Simulation summary

| Crystal | Space group | Case | Theory | Remark | A_iso(¹³C) [MHz] | Anisotropic ¹³C HFC A_aniso (A∥ = A_iso + 2A_aniso) [MHz] |
|---|---|---|---|---|---|---|
| carbon (C) | Fd-3m, no. 227 | yttrium substitutional (Y_C), charge 0, spin 1/2, about Cs symmetry, nucleus: C with 4 C at 1.50 to 1.56 Å, 2.16 Å from the atom with the most spin, mean of 2 alike | r²SCAN on HSE06 geometries | in a test radical the isotropic part was over 25% off the all-electron value | 8.56 | 1.53 |